DFT results

(001) SrH4N2 surface (I41/amd, no. 141), 5.5 Å film | DFT-HSE06 | slab thickness between the outermost nuclei: 3.737 Å | shortest interatomic distance: 1.021 Å
(110) Mg2Zn3Ga4 surface (Fmmm, no. 69), 6.6 Å film | DFT-r2SCAN (remark: doubtful: the cells may differ in a second way, such as a distortion that only some of them made, so their differences needn't come from the stated change) | slab thickness between the outermost nuclei: 5.533 Å